Calculations on Al2SrBaGe2 (P-3m1, No. 164) with r2SCAN meta-GGA (remark: metallic, and in good metals electrons carry most of the heat) yield an electronic thermal conductivity by Wiedemann Franz at 300 K of 6.2 W/(m K), a bulk over shear modulus of 1.29, a longitudinal sound speed of 4.80 km/s, a transverse sound speed of 2.97 km/s, a mean sound speed of 3.27 km/s, a Debye temperature of 325 K and a minimum lattice thermal conductivity of 0.66 W/(m K).
Calculations on AgSrF4 (C2/m, No. 12) with r2SCAN meta-GGA yield a largest spin moment within a sphere of 0.58 μB.
With r2SCAN meta-GGA, we obtain for Ti2CrB6 (P6/mmm) a site moments (Cr) of 2.00 μB.
With r2SCAN meta-GGA, we obtain for Pd2YCaP2 (P-3m1, No. 164) a permittivity at 633 nm (ε1) of 0.82 and a permittivity at 633 nm (ε2) of 16.